Li4OsH6 [#167], 189Os Mössbauer spectrum by r2SCAN → eQV_zz(Os) 1.98 mm/s, EFG V_zz (Os) 2.78 ×10²¹ V/m², Os quadrupolar asymmetry parameter η_Q 0.00
BaOsO4Br [#12], 189Os Mössbauer spectrum by r2SCAN+rVV10 → eQV_zz(Os) 15.19 mm/s, EFG V_zz (Os) 21.3 ×10²¹ V/m², Os quadrupolar asymmetry parameter η_Q 0.15
Sr2FeOsO6 [#225], 189Os Mössbauer spectrum by r2SCAN → eQV_zz(Os) 0.13 mm/s, EFG V_zz (Os) 0.185 ×10²¹ V/m², Os quadrupolar asymmetry parameter η_Q 0.00
Li2TiOsO6 [#146], 189Os Mössbauer spectrum by r2SCAN → eQV_zz(Os) 6.75 mm/s, EFG V_zz (Os) 9.48 ×10²¹ V/m², Os quadrupolar asymmetry parameter η_Q 0.29
Y10Os2Br15 [P-1], 189Os Mössbauer spectrum by r2SCAN+rVV10 → eQV_zz(Os) 28.40 mm/s, EFG V_zz (Os) 39.9 ×10²¹ V/m², Os quadrupolar asymmetry parameter η_Q 0.69
osmium tetracarbonyl dichloride (OsC4O4Cl2) [#15], 189Os Mössbauer spectrum by r2SCAN+rVV10 → eQV_zz(Os) -11.30 mm/s, EFG V_zz (Os) -15.9 ×10²¹ V/m², Os quadrupolar asymmetry parameter η_Q 0.20
cesium hexachloroosmate (Cs2OsCl6) [#139], 189Os Mössbauer spectrum by r2SCAN+rVV10 → eQV_zz(Os) 27.48 mm/s, EFG V_zz (Os) 38.6 ×10²¹ V/m², Os quadrupolar asymmetry parameter η_Q 0.09
KBaOsO4 [#107], 189Os Mössbauer spectrum by r2SCAN → eQV_zz(Os) -21.69 mm/s, EFG V_zz (Os) -30.5 ×10²¹ V/m², Os quadrupolar asymmetry parameter η_Q 0.00